Simulation summary

At the EV93 level, cubic Ag$_4$SbBi (F-43m) shows a density of states within about 0.4 eV of the Fermi energy of 0.377 states/eV per atom. At the PBEsol level, MoWPt2Pd2 (Pmm2) (1 + 1 superlattice) shows a density of states within about 0.4 eV of the Fermi energy of 0.573 states/eV per atom.